Simulation summary

Q: What does LDA give for B2 VFe (biaxial ε_∥ = -0.5%, (001) plane)?
A: The calculated band gap E_g is 0.0 eV.

Q: What does GW (G₀W₀@PBE) give for AlBN2 (space group P-6m2, hexagonal)?
A: The calculated lowest direct band-gap energy E_dir is 4.471 eV.